## rhombohedral silver in R-3m, at a pressure of 4 GPa
r2SCAN results
lattice constant a: 2.875 Å
lattice constant c: 21.06 Å
density: 10.69 g/cm³
mean distance to the nearest neighbour: 2.868 Å
shortest distance from Ag to its first shell of neighbours: 2.868 Å
longest distance from Ag to its first shell of neighbours: 2.875 Å
experiment: Ag (Fm-3m) at ambient pressure: density 10.4 g/cm³ (isotropic)

## trigonal ordered SnSe0.25Te1.75 in P3m1
LDA results
volume: 29.7 Å³/atom

## tetragonal LaTeCl in P4/nmm
PBEsol results
remark: doubtful: two programs disagree under PBEsol
hole mass (harmonic mean over directions): 0.698 m_e

## MnFe2Ni in C2/m, +2% biaxial strain in the (001) plane
PBEsol results
remark: doubtful
longest distance from Ni to its first shell of neighbours: 2.502 Å
strain normal to the (001) plane: -1.474 %